DFT results

Be2SSe (space group P-4m2), at 4 GPa by DFT (r2SCAN) -> lattice constant a 3.502 Å, lattice constant c 4.947 Å, density 3.533 g/cm³, mean distance to the nearest neighbour 2.125 Å, shortest distance from Be to its first shell of neighbours 2.105 Å, longest distance from Be to its first shell of neighbours 2.184 Å
GaAl$_2$P$_2$As (space group #119) by GFN1-xTB (tight binding) -> elastic constant C44 45.06 GPa, Poisson's ratio (Hill average) 0.282, Vickers hardness (empirical estimate) 5.248 GPa, longitudinal speed of sound in a polycrystal 5.883 km/s, transverse speed of sound in a polycrystal 3.241 km/s, elastic Debye temperature 385.0 K